DFT results

Within r2SCAN, the Ca-La-Pd compound CaLaPd (P2_1/c) is found to have a 5d-projected electron count per La site in the occupied bands of 2.4, a band center ε_5d − E_F of occupied La states of -1.67 eV, a 4f-projected electron count per La site in the occupied bands of 0.1, a band center ε_4f − E_F of occupied La states of -2.26 eV, a 4d-projected electron count per Pd site in the occupied bands of 9.3 and a band center ε_4d − E_F of occupied Pd states of -3.46 eV.
barium silver sulfide (Ba3Ag2S4) (C2/m) was studied in r2SCAN+rVV10, where its 4d-projected electron count per Ag site in the occupied bands equals 9.9, its centroid of the occupied Ag 4d PDOS (E_VBM = 0) equals -3.27 eV, its 5p-projected electron count per Ba site in the occupied bands equals 6.0, its centroid of the occupied Ba 5p PDOS (E_VBM = 0) equals -12.24 eV, its 3p-projected electron count per S site in the occupied bands equals 5.3 and its centroid of the occupied S 3p PDOS (E_VBM = 0) equals -1.74 eV.
Within r2SCAN+rVV10, C16H16BrNO5 (P2_1) is found to have a 2p-projected electron count per C site in the occupied bands of 2.6, a centroid of the occupied C 2p PDOS (E_VBM = 0) of -5.32 eV, a 1s-projected electron count per H site in the occupied bands of 0.6, a centroid of the occupied H 1s PDOS (E_VBM = 0) of -5.86 eV, a 2p-projected electron count per O site in the occupied bands of 4.4 and a centroid of the occupied O 2p PDOS (E_VBM = 0) of -4.71 eV.
Within r2SCAN+rVV10, C18H20N4NiO6 (P-1) is found to have a 2p-projected electron count per N site in the occupied bands of 3.7, a centroid of the occupied N 2p PDOS (E_VBM = 0) of -6.02 eV, a 1s-projected electron count per H site in the occupied bands of 0.6, a centroid of the occupied H 1s PDOS (E_VBM = 0) of -6.73 eV, a 3d-projected electron count per Ni site in the occupied bands of 8.3 and a centroid of the occupied Ni 3d PDOS (E_VBM = 0) of -1.46 eV.
As2 Ba6 P1 Te1 (P2_1/c) was studied in r2SCAN+rVV10, where its 5p-projected electron count per Ba site in the occupied bands equals 6.0, its band center ε_5p − E_F of occupied Ba states equals -14.39 eV, its 4s-projected electron count per As site in the occupied bands equals 1.8, its band center ε_4s − E_F of occupied As states equals -9.86 eV, its 4p-projected electron count per As site in the occupied bands equals 4.9 and its band center ε_4p − E_F of occupied As states equals -1.84 eV.
Within r2SCAN, pyrochlore calcium pyrotantalate is found to have a 5d-projected electron count per Ta site in the occupied bands of 2.3, a centroid of the occupied Ta 5d PDOS (E_VBM = 0) of -5.18 eV, a 2p-projected electron count per O site in the occupied bands of 5.0 and a centroid of the occupied O 2p PDOS (E_VBM = 0) of -3.32 eV.
Within r2SCAN+U, Co4 K1 O12 P3 (Pnnm) is found to have a 2p-projected electron count per O site in the occupied bands of 5.1 and a centroid of the occupied O 2p PDOS (E_VBM = 0) of -3.85 eV.
Within r2SCAN, Cu1 F1 La1 P1 (P4/nmm) is found to have a 5d-projected electron count per La site in the occupied bands of 1.7, a band center ε_5d − E_F of occupied La states of -4.45 eV, a 4f-projected electron count per La site in the occupied bands of 0.2, a band center ε_4f − E_F of occupied La states of -3.24 eV, a 3d-projected electron count per Cu site in the occupied bands of 9.7 and a band center ε_3d − E_F of occupied Cu states of -3.48 eV.
strontium gallium silicide (Sr5Ga5Si) (P-6m2) was studied in r2SCAN, where its 4s-projected electron count per Ga site in the occupied bands equals 1.2, its band center ε_4s − E_F of occupied Ga states equals -6.05 eV, its 4p-projected electron count per Ga site in the occupied bands equals 2.6, its band center ε_4p − E_F of occupied Ga states equals -2.50 eV, its 3p-projected electron count per Si site in the occupied bands equals 4.1 and its band center ε_3p − E_F of occupied Si states equals -1.20 eV.
C4H12Cl2CuN20 (P4nc) was studied in r2SCAN+rVV10, where its 1s-projected electron count per H site in the occupied bands equals 0.4, its centroid of the occupied H 1s PDOS (E_VBM = 0) equals -8.49 eV, its 3p-projected electron count per Cl site in the occupied bands equals 5.7 and its centroid of the occupied Cl 3p PDOS (E_VBM = 0) equals -2.03 eV.
lanthanum gold silicide (La6AuSi2) (Immm) was studied in r2SCAN, where its 5d-projected electron count per La site in the occupied bands equals 2.2, its band center ε_5d − E_F of occupied La states equals -1.46 eV, its 4f-projected electron count per La site in the occupied bands equals 0.1, its band center ε_4f − E_F of occupied La states equals -1.24 eV, its 5d-projected electron count per Au site in the occupied bands equals 9.5 and its band center ε_5d − E_F of occupied Au states equals -4.66 eV.
Ba2Ir2Si2B (C2/m) was studied in r2SCAN, where its 2p-projected electron count per B site in the occupied bands equals 2.5 and its band center ε_2p − E_F of occupied B states equals -3.45 eV.
Within r2SCAN, lanthanum platinum gallium arsenide (La2Pt4Ga3As) (P-4m2) is found to have a 4s-projected electron count per Ga site in the occupied bands of 1.2, a band center ε_4s − E_F of occupied Ga states of -6.94 eV, a 4p-projected electron count per Ga site in the occupied bands of 2.1, a band center ε_4p − E_F of occupied Ga states of -3.37 eV, a 4s-projected electron count per As site in the occupied bands of 1.6 and a band center ε_4s − E_F of occupied As states of -11.86 eV.
Within r2SCAN, the Y-Pt-Ga compound Y5PtGa2 (Pbam) is found to have a 4d-projected electron count per Y site in the occupied bands of 2.0, a band center ε_4d − E_F of occupied Y states of -1.74 eV, a 5d-projected electron count per Pt site in the occupied bands of 8.9, a band center ε_5d − E_F of occupied Pt states of -3.92 eV, a 4s-projected electron count per Ga site in the occupied bands of 1.2 and a band center ε_4s − E_F of occupied Ga states of -6.05 eV.
Within r2SCAN, Pt2Cu3Ga8 (Cmmm) is found to have a 4p-projected electron count per Ga site in the occupied bands of 2.2 and a band center ε_4p − E_F of occupied Ga states of -4.09 eV.
NaSnVO5 (C2/c) was studied in r2SCAN, where its 2p-projected electron count per O site in the occupied bands equals 4.9 and its centroid of the occupied O 2p PDOS (E_VBM = 0) equals -2.23 eV.
the Zr-Ti-In compound Zr12TiIn3 (P4/mmm) was studied in r2SCAN, where its 5p-projected electron count per In site in the occupied bands equals 2.5 and its band center ε_5p − E_F of occupied In states equals -2.33 eV.
Within r2SCAN+rVV10, Br3 Cs4 N2 (C2/c) is found to have a 5p-projected electron count per Cs site in the occupied bands of 6.0, a centroid of the occupied Cs 5p PDOS (E_VBM = 0) of -10.30 eV, a 2p-projected electron count per N site in the occupied bands of 3.5, a centroid of the occupied N 2p PDOS (E_VBM = 0) of -7.07 eV, a 4p-projected electron count per Br site in the occupied bands of 5.8 and a centroid of the occupied Br 4p PDOS (E_VBM = 0) of -4.21 eV.
C10H7Cl2NO (P-1) was studied in r2SCAN+rVV10, where its 2p-projected electron count per N site in the occupied bands equals 3.5, its centroid of the occupied N 2p PDOS (E_VBM = 0) equals -3.99 eV, its 3p-projected electron count per Cl site in the occupied bands equals 5.1 and its centroid of the occupied Cl 3p PDOS (E_VBM = 0) equals -3.72 eV.
the Y-Rh-Pt compound YRh2Pt (R-3m) was studied in r2SCAN, where its 4d-projected electron count per Y site in the occupied bands equals 2.0, its band center ε_4d − E_F of occupied Y states equals -2.67 eV, its 4d-projected electron count per Rh site in the occupied bands equals 8.3, its band center ε_4d − E_F of occupied Rh states equals -2.60 eV, its 5d-projected electron count per Pt site in the occupied bands equals 8.9 and its band center ε_5d − E_F of occupied Pt states equals -3.53 eV.
the Mg-Ag-Au compound MgAg6Au (P4/mmm) was studied in r2SCAN, where its 4d-projected electron count per Ag site in the occupied bands equals 9.9, its band center ε_4d − E_F of occupied Ag states equals -4.96 eV, its 5d-projected electron count per Au site in the occupied bands equals 9.8 and its band center ε_5d − E_F of occupied Au states equals -4.34 eV.
Cs2 I2 O1 Rb2 (I4/mmm) was studied in r2SCAN+rVV10, where its 5p-projected electron count per Cs site in the occupied bands equals 6.0, its centroid of the occupied Cs 5p PDOS (E_VBM = 0) equals -9.28 eV, its 4p-projected electron count per Rb site in the occupied bands equals 6.0, its centroid of the occupied Rb 4p PDOS (E_VBM = 0) equals -11.45 eV, its 2p-projected electron count per O site in the occupied bands equals 5.5 and its centroid of the occupied O 2p PDOS (E_VBM = 0) equals -0.39 eV.
Within r2SCAN, barium strontium vanadium nitride (BaSrV4N8) (P-31m) is found to have a 5p-projected electron count per Ba site in the occupied bands of 6.0, a centroid of the occupied Ba 5p PDOS (E_VBM = 0) of -11.39 eV, a 3d-projected electron count per V site in the occupied bands of 3.2, a centroid of the occupied V 3d PDOS (E_VBM = 0) of -3.01 eV, a 2p-projected electron count per N site in the occupied bands of 4.1 and a centroid of the occupied N 2p PDOS (E_VBM = 0) of -2.35 eV.
Within r2SCAN, zirconium niobium ruthenium boride (Zr3Nb3Ru10B4) (Amm2) is found to have a 4d-projected electron count per Zr site in the occupied bands of 2.8, a band center ε_4d − E_F of occupied Zr states of -2.71 eV, a 4d-projected electron count per Nb site in the occupied bands of 4.0, a band center ε_4d − E_F of occupied Nb states of -2.96 eV, a 4d-projected electron count per Ru site in the occupied bands of 7.2 and a band center ε_4d − E_F of occupied Ru states of -2.89 eV.